Simulation summary

When Ca2MnCoSi2 (P4/nmm) is calculated with DFT-r2SCAN, the formation enthalpy is -0.49 eV atom⁻¹.
When LiCaBi (F-43m) is calculated with r2SCANh, the formation enthalpy is -0.90 eV atom⁻¹.